Compound  Space group  System  Method  Remark  Result
CaCoOS  P63mc, no. 186  -  r2SCAN  -  sulfur electric field gradient (Vzz) -2.41 ×10²¹ V/m²; quadrupole asymmetry parameter for sulfur 0.17; S quadrupolar coupling constant CQ (absolute value) 4.04 MHz; highest zero-field quadrupole resonance frequency of the S nuclei 2.03 MHz
alpha-lithium praseodymium tungstate  -  -  r2SCAN  -  mean Bader atomic volume of lithium 3.6 Å3; mean Bader atomic volume of praseodymium 16.7 Å3; mean Bader atomic volume of tungsten 9.1 Å3; mean Bader atomic volume of oxygen 14.9 Å3
Tl6PuO12 (thallium plutonium oxide)  R-3, no. 148  -  r2SCAN  -  bulk resistivity times mean free path along the axis where the product is largest 84.7 ×10⁻¹⁶ Ω m²; transport spin polarization Pt -8 %
Ba2RuOF6  Cc, no. 9  99Ru Mössbauer spectrum  r2SCAN  -  Ru isomer shift δ (vs. Ru metal) -0.36 mm/s; Ru quadrupole interaction eQV_zz -0.24 mm/s; ruthenium electric field gradient (Vzz) -3.05 ×10²¹ V/m²; quadrupole asymmetry parameter for ruthenium 0.71
CuZnSb (copper zinc antimonide)  F-43m, no. 216  -  HSE06  -  computed Eg 0.0 eV
RbKNpO4 (rubidium potassium neptunium oxide)  I4mm, no. 107  -  HSE06  -  computed smallest valence-to-conduction band separation at the same k-point 3.53 eV
SrTb2Se4 (strontium terbium selenide)  Pnma, no. 62  -  r2SCAN+rVV10  -  distance between the nearest terbium and selenium atoms 2.80 angstrom; distance between the nearest strontium and selenium atoms 3.20 angstrom
Cs2HgPdCl6 (cesium mercury palladium chloride)  I4/mmm, no. 139  -  r2SCAN+rVV10  -  elastic constant C11 38.0 GPa; elastic constant C12 20.8 GPa; elastic constant C13 10.1 GPa; elastic constant C33 43.6 GPa; elastic constant C44 7.8 GPa; elastic constant C66 21.7 GPa
TlMn(SO4)2  P-1  -  r2SCAN+U  -  antiferromagnetic ordering temperature 8.2 K; T_MFA 18 K; Curie–Weiss temperature 2.2 K; magnon bandwidth W 3.7 meV; maximum spin-wave velocity 0.98 km s⁻¹; lowest spin-wave speed c_min 0.07 km s⁻¹
intermetallic Cu3Au3Al2  Pmmm, no. 47  -  r2SCAN  -  bulk modulus B 152 GPa
Na2Ho2B2TeO10  P21/c, no. 14  -  r2SCAN  -  elastic constant C11 174 GPa; elastic constant C12 87.4 GPa; elastic constant C13 65.2 GPa; elastic constant C22 197 GPa; elastic constant C23 67.9 GPa; elastic constant C33 206 GPa
Hf4CN3  Pm-3m, no. 221  -  r2SCAN  metallic, and in good metals electrons carry most of the heat  electronic thermal conductivity κe at 300 K estimated using the Wiedemann-Franz law 50 W/(m·K); B/G 1.47; longitudinal sound velocity 6.23 km s⁻¹; sound velocity vT (shear mode) 3.73 km s⁻¹; average speed of sound 4.12 km s⁻¹; ΘD 539 K; κL,min 1.5 W/(m·K)